ordered MoS0.25Se1.75 [Pm], +1% strain applied along the [100] axis by r2SCAN+D3(BJ) => longest distance from Mo to its first shell of neighbours 2.544 Å, mean transverse strain -0.200 %
Ti2InN MAX phase by LAK => density of states within about 0.2 eV of the Fermi level 0.519 states/eV per atom